Formula  Case  Functional  Remark  Core-level Si 2p3/2 binding energy (from the vacuum level of the adsorbate-free surface, calibrated to one measured line) [eV]  Core-level Si 2p3/2 binding-energy shift (relative to the substrate's own line) [eV]
H/Si(100)-(2×1) (1 ML, one H per dimer atom)  surface Si atom (bonded to H and 2 Si, and to N of the adsorbate; 0.1 Å above the adsorbate-free surface's top heavy atom) beside reacted Sn(NMe2)4 (split into C6H18N3Sn (on Si) and C2H6N (on Si)), areal coverage of 0.85 per square nanometer  PBEsol ΔSCF on r2SCAN+rVV10 geometries  its lab check passed, but had no case like this; other products may be lower  104.45  0.46